DFT results

With HISS, we obtain for an N vacancy with added O near the interface of Si3N4 on the polar faces of Al0.25Ga0.75N (1.2 Å into the amorphous Si3N4 from interface 1, the metal face, (0001), of Al0.25Ga0.75N against Si3N4) (remark: one site in one model; not checked against measurements) an E_bind of O (isolated-atom reference, positive = stable against loss of the atom), same charge +1 with and without the atom of 9.06 eV, a binding energy of O in the p-type limit (EF at the Al0.25Ga0.75N VBM, free-atom reference, positive if bound) of 6.17 eV, an Eb vs. free O atom (EF = Ev + Eg/2 in Al0.25Ga0.75N, > 0 if bound) of 9.06 eV and an energy gain on capture of a neutral O atom from vacuum (Fermi level at the Al0.25Ga0.75N conduction-band minimum, positive if exothermic) of 6.88 eV. Calculations on V_N + O near the Si3N4/Si(001) interface (0.3 Å into the amorphous Si3N4 from interface 1) with HSE06 (remark: one site in one model; a nearby site is lower; a lower state of another sort isn't counted; the defect moves or rebonds away from this site; includes a wider rearrangement of the stack; its depth differs with its charge; not checked against measurements) yield an E_bind of O (isolated-atom reference, positive = stable against loss of the atom), same charge +1 with and without the atom of 10.59 eV and an O detachment energy to a free atom (electron chemical potential at the Si valence band top, positive if bound) of 10.59 eV. Calculations on an ordinary Ge-Ge bond with one extra O, near the interface of GeO2 with Ge(001) (1.1 Å into the Ge from interface 1) with HISS (remark: one site in one model; not checked against measurements) yield an E_bind of O (isolated-atom reference, positive = stable against loss of the atom), same charge 0 with and without the atom of 5.09 eV, an O detachment energy to a free atom (electron chemical potential at the Ge valence band top, positive if bound) of 5.09 eV, an O detachment energy to a free atom (electron chemical potential at Ge midgap, positive if bound) of 5.09 eV and an E_bind (isolated O atom reference, EF = E_CBM(Ge), > 0 if bound) of 5.09 eV.